* CaSnAs2O8 in C2/m: DFT (PBEsol) volume 14 Å³/atom